Calculated properties

| Crystal | Space group | System | Theory | Minimum direct energy gap Eg from HSE06-based G₀W₀ [eV] | Eg^dir − Eg (HSE06+G0W0) [eV] |
|---|---|---|---|---|---|
| BaBe3O4 | P-62c, no. 190 | start: HSE06 | G0W0 from HSE06 | 7.29 | 0.11 |